DFT results

r2SCAN meta-GGA predicts that BaSr2Al9 (space group R-3m) has a L* (CIELAB colour) of 84, an a* coordinate in CIELAB color space of 1, a yellowness (b*) of -1 and a C*ab of 1.